Simulation summary

## Ca2 Sn1 (space group P4/nmm)
r²SCAN results
formation energy: -0.67 eV per atom

## TiTaO3 (space group P1)
r2SCAN+U results
formation energy: -2.88 eV per atom

## Fe1 Ti2 W7 (space group P4/mmm)
r²SCAN results
formation energy: -0.05 eV per atom

## Ge1 Os1 Re3 Tc5 (space group Pm)
r²SCAN results
formation energy: -0.05 eV per atom

## Rh1 Si1 Y1 Zn1 (space group Pmmm)
r²SCAN results
formation energy: -0.90 eV per atom

## Bi3 S5 (space group C2/m)
r2SCAN+rVV10 results
formation energy: -0.34 eV per atom

## Mg1 Sc4 Si2 (space group Cmcm)
r²SCAN results
formation energy: -0.56 eV per atom

## Al2 O5 Ta1 (space group P2_1/c)
r²SCAN results
formation energy: -2.97 eV per atom

## MgGa2SiAs4 (space group P-42m)
r2SCAN+rVV10 results
formation energy: -0.36 eV per atom

## In1 Ta1 V2 (space group P4/mmm)
r²SCAN results
formation energy: -0.10 eV per atom

## C2 Hf2 Mg1 Ta2 (space group P3m1)
r²SCAN results
formation energy: -0.61 eV per atom

## Ca3 P2 (space group Pnma)
r²SCAN results
formation energy: -1.33 eV per atom
experimental value: Ca3 P2 (phase not stated): formation enthalpy = -506.3 kJ/mol (298 K)

## NaCaAgHgAs2 (space group P21/m)
GGA-PBEsol results
formation energy: -0.51 eV per atom

## Mn3 N1 Rh1 (space group Amm2)
r²SCAN results
formation energy: -0.33 eV per atom

## LaCo2AlO5 (space group P1)
r2SCAN+U results
formation energy: -2.53 eV per atom

## Se5 Y2 Zn2 (space group Pmn2_1)
r2SCAN+rVV10 results
formation energy: -1.54 eV per atom

## Hf2 O6 Te1 (space group I4/mmm)
r2SCAN+rVV10 results
formation energy: -2.77 eV per atom

## Cu1 Ru2 Sn1 (space group Ama2)
r²SCAN results
formation energy: 0.03 eV per atom

## Ba1 Cu1 Ga1 P2 (space group P2_1/c)
r²SCAN results
formation energy: -0.70 eV per atom

## Ba5 Ni1 O2 (space group I4/mmm)
r²SCAN results
formation energy: -1.24 eV per atom

## Mn1 Nb2 W6 (space group P-3m1)
r²SCAN results
formation energy: 0.08 eV per atom

## As4 Mg1 Si2 Zn1 (space group I-4)
HSE results
formation energy: -0.32 eV per atom

## O2 Pb1 Zr3 (space group P6_3/mmc)
r2SCAN+rVV10 results
formation energy: -1.78 eV per atom

## Ni2 S5 Y2 (space group P4_2/m)
r2SCAN+rVV10 results
formation energy: -1.44 eV per atom

## Cl1 Cs1 O4 Ru1 (space group F-43m), nonmagnetic calculation
r²SCAN results
formation energy: -1.14 eV per atom

## Cu1 Fe2 Ni5 (space group P4/mmm)
r²SCAN results
formation energy: -0.07 eV per atom

## S3 Sb2 Se1 Tl2 (space group P-1)
r²SCAN results
formation energy: -0.39 eV per atom

## Cl14 Cs20 P6 Te1 (space group P-3)
r²SCAN results
formation energy: -1.72 eV per atom

## Pt1 S4 Sc2 (space group P-1)
r2SCAN+rVV10 results
formation energy: -1.62 eV per atom

## MgV2Se3 (space group P63/mcm)
r2SCAN+rVV10 results
formation energy: -1.18 eV per atom

## B3 N1 O6 (space group P1)
r²SCAN results
formation energy: -1.88 eV per atom

## Ag1 S2 Tl1 (space group I-4m2)
r²SCAN results
formation energy: -0.17 eV per atom